product complex (PC) for ScH₂Br + H₂ → ScH₃ + HBr (protolysis, gas phase), spin-zero state by ωB97X-D3(BJ) → r(Sc–Br) of the scissile bond 2.79 angstrom, MBO(Sc–Br) for the bond broken during the reaction 0.30, internuclear distance R(H-H) of the bond that undergoes scission 3.79 angstrom, Mayer bond order of the H-H bond cleaved in the reaction 0.00, Sc–H distance (bond formed in the reaction) 1.83 angstrom, Mayer bond order of the new Sc–H bond made by the reaction 0.95